First-principles data

crystal; space group; method; remark; result; measured
YCu2; P6/mmm, no. 191; r²SCAN; -; "reflection dip wavelength λ_dip 480 nm; reflectance R(λ_dip) 40 %"; -
Ru6PdP4; P-6m2, no. 187; r²SCAN; -; "plasma frequency ωp 2.34 eV; Fermi velocity vF (rms) 1.99 ×10⁵ m/s; resistivity–mean free path product (ρλ) 22.4 ×10⁻¹⁶ Ω m²; smallest intraband plasma frequency 2.15 eV; maximum plasma energy ħω_p 2.69 eV; electrical resistivity times electron mean free path (ρ·λ) for transport along the best axis 17.7 ×10⁻¹⁶ Ω m²"; -
Sc2FeCo3; R-3m, no. 166; r²SCAN; -; "logarithmic volume derivative of the magnetic moment 1.07; incompressibility K 137 GPa"; -
Sc3MgAg4; P4/mmm; r²SCAN; -; "average QTAIM atomic volume of Sc 12.0 Å³; average QTAIM atomic volume of Mg 6.7 Å³; average QTAIM atomic volume of Ag 28.3 Å³"; -
La4Zn3Al; R-3m, no. 166; r²SCAN; -; "reflection dip wavelength λ_dip 620 nm; reflectance R(λ_dip) 59 %"; -
Mg2Pd8Bi; Immm, no. 71; r²SCAN; -; "reflectivity at 450 nm 53 %; reflectivity at 550 nm 58 %; reflectivity at 633 nm 61 %; reflectivity at 650 nm 62 %"; -
BaV2TeO8; C2/m, no. 12; r²SCAN; -; "electron density-of-states effective mass 1.4 m_e; conduction-band effective DOS at 300 K 4.4e+19 cm^-3; splitting between the lowest and second-lowest conduction bands 0.40 eV; hole eff. mass 3.1 m_e; effective hole mass for density of states calculations 3.2 m_e; effective density of states for holes at T = 300 K 1.4e+20 cm^-3"; -
Rb2TeF8; Imm2, no. 44; r²SCAN; -; "F 2p orbital occupancy per atom 5.6; barycentre of the filled part of the F 2p band referenced to the valence band edge Ev -1.83 eV"; -
Ni3AuAl2; P4/mmm; r²SCAN; -; "reflectivity at 450 nm 48 %; reflectivity at 550 nm 55 %; reflectivity at 633 nm 59 %; reflectivity at 650 nm 60 %"; -
Ba6Ag2Ga; Fmmm, no. 69; r2SCAN+rVV10; -; local magnetic moment on Ga 0.09 Bohr magnetons; -
ZrFeNi; Imma; r²SCAN; -; ρλ figure of merit along the worst transport axis 26.0 ×10⁻¹⁶ Ω m²; -
TaAl4; I4/m, no. 87; r²SCAN; -; V/N 16.0 Å³/atom; -
TlAgPuCl5; C2/c; r2SCAN+rVV10; -; electron effective mass 22.00 m_e; -
AgMg2InSe4; Cm; r2SCAN+rVV10; -; energy separation between the two highest valence bands 0.31 eV; -
YMg30VO32; P4/mmm; r2SCAN+U; -; "Y-site Vzz 0.23 ×10²¹ V/m²; asymmetry parameter of the electric field gradient at Y 0.00; V-site Vzz 0.07 ×10²¹ V/m²; asymmetry parameter of the electric field gradient at V 0.00; V quadrupolar coupling constant CQ (absolute value) 0.088 MHz; position of the highest-frequency peak in the vanadium NQR spectrum 0.019 MHz"; -
Li3AgAt4; I-42m, no. 121; r2SCAN+rVV10; -; electron effective mass 0.25 m_e; -
TmTiO3Cl; C2/m, no. 12; r²SCAN; 4f levels left out; "ΔE_hull 0.0 meV per atom; crystal density 5.75 g/cm^3"; -
KLi2CuF8; P-1, no. 2; HSE06; -; calculated bandgap energy 1.75 eV; -
Cs5ThSe4; C2/m, no. 12; r2SCAN+rVV10; -; calculated Eg^SOC 0.00 eV; -
RbPbPmCl6; P-31c, no. 163; r2SCAN+rVV10; -; "in-plane electron effective mass m*ab 8.3 m_e; me* along c 7.8 m_e"; -
Sr2Pt2Ge; C2/c; HSE06; -; calculated bandgap energy 0.00 eV; -
Y6Bi5Te; C2/m; r2SCAN+rVV10; -; formation energy per atom -1.23 eV atom⁻¹; -
KUSbO6; Ima2, no. 46; r²SCAN; -; "Sb 5s orbital occupancy per atom 0.7; barycentre of the filled part of the Sb 5s band referenced to the valence band edge Ev -7.88 eV; Sb 5p orbital occupancy per atom 1.0; barycentre of the filled part of the Sb 5p band referenced to the valence band edge Ev -4.52 eV; O 2p orbital occupancy per atom 4.8; barycentre of the filled part of the O 2p band referenced to the valence band edge Ev -2.14 eV"; -
Li10N3Br; P-6m2, no. 187; r²SCAN; -; electron effective mass 0.38 m_e; -
TiNbMo2; P4/mmm; r²SCAN; -; "3d-projected local density of states at the Fermi level per eV per titanium atom 1.36; 4d-projected local density of states at the Fermi level per eV per niobium atom 0.62; 4d-projected local density of states at the Fermi level per eV per molybdenum atom 1.30"; -
KNa2Pu2O7; Cmcm; r²SCAN; -; magnetization M 0.42 μB/atom; -
protoenstatite (MgSiO3); -; r²SCAN; -; calculated min. direct gap 5.55 eV; MgSiO3 (enstatite, Pbca): band gap 8.8 eV (300 K, normal-incidence specular reflectance)
RbHgV2Br8; C2/m, no. 12; r2SCAN+U+rVV10 shifted to the HSE06 gap; -; "calculated offset of the absorption onset above the band gap 0.38 eV; energy at which direct absorption first reaches 10 per micrometre 1.53 eV; α_dir(589 nm) 1.0 per μm; ideal solar conversion efficiency of a 0.5 micron thick PV cell without phonon-assisted absorption 12.9 %"; -
Ca2Si5N8; Cc; r²SCAN; -; elastic stiffness constant C46 -6.0 GPa; -
La2CuScSe5; Cmc21, no. 36; r²SCAN; -; "hole effective mass along the a axis 0.31 m_e; c-axis hole mass mh,c 1.1 m_e; effective hole mass parallel to b 2.1 m_e"; -
K2V3Br8; C2/m, no. 12; r2SCAN+U+rVV10; -; calculated min. direct gap 2.99 eV; -
Hf6CoTe2; P-62m, no. 189; r²SCAN; -; magnetization M 0.00 μB/atom; -